Simulation summary

Formula & Symmetry & Case & Functional & Remark & Result \\
\hline
Ti3N2O3 & Cm & +0.5% biaxial strain in the (010) plane & PET-OMAD-S (machine-learned potential) & - & strain energy 0.469 meV/atom; half-trace of the in-plane stress tensor (compression negative) 1.400 GPa \\
tetragonal WO₃ & P4/nmm, No. 129 & under biaxial strain of -0.5% in the (100) plane & GGA-PBEsol & - & strain energy 0.693 meV/atom; half-trace of the in-plane stress tensor (compression negative) -1.348 GPa \\
hexagonal CdTe & P6₄22, No. 181 & under uniaxial strain of +2% in the [0001] direction, other dimensions fixed & GGA-PBE & - & strain energy 2.468 meV/atom; tension-positive uniaxial stress 1.203 GPa \\
Zn2AsBr & R3m & +1.5% uniaxial strain along [11-20] & PET-OMAD-S (machine-learned potential) & - & strain energy 1.191 meV/atom; tension-positive uniaxial stress 0.970 GPa \\
monoclinic Zr₃Ti₃C₂N₄ & Cm, No. 8 & under uniaxial strain of +3% in the [010] direction, other dimensions fixed & PET-MAD-S 1.6 (machine-learned potential) & - & strain energy 12.67 meV/atom; tension-positive uniaxial stress 11.92 GPa \\
cubic Mg₃ZnO₄ & Pm-3m, No. 221 & +2.4% [111] uniaxial strain & GGA-PBEsol & - & strain energy 4.984 meV/atom; tension-positive uniaxial stress 7.360 GPa \\
spinel MgGa2O4 & Fd-3m & +1% biaxial strain in the (001) plane & GFN1-xTB (tight binding) & - & strain energy 0.574 meV/atom; half-trace of the in-plane stress tensor (compression negative) 0.849 GPa \\
cubic Sr₂TiSnO₆ & Fm-3m, No. 225 & under uniaxial strain of +3% in the [110] direction, other dimensions fixed & PET-OMat-S (machine-learned potential) & - & strain energy 9.535 meV/atom; tension-positive uniaxial stress 7.539 GPa \\
monoclinic Si₃Ge₃N₈ & Pm, No. 6 & biaxially strained by -2.25% in the (001) plane, cell otherwise fixed & PBEsol+D3(BJ) & doubtful: it includes the strain energy of another functional's geometry & strain energy 21.04 meV/atom \\
Ta2O5 & Cmmm & +3% biaxial strain in the (001) plane & PET-OMAD-S (machine-learned potential) & - & strain energy 40.10 meV/atom; half-trace of the in-plane stress tensor (compression negative) 14.48 GPa \\
tetragonal Zn₂SSe & P-4m2, No. 115 & under biaxial strain of +3% in the (001) plane & PET-OMat-S (machine-learned potential) & - & strain energy 9.635 meV/atom; half-trace of the in-plane stress tensor (compression negative) 2.257 GPa \\
tetragonal Ba₃Sn₂ & P4₃2₁2, No. 96 & -1% [001] uniaxial strain & MACE-MPA-0 (machine-learned potential) & - & strain energy 0.501 meV/atom; tension-positive uniaxial stress -0.406 GPa \\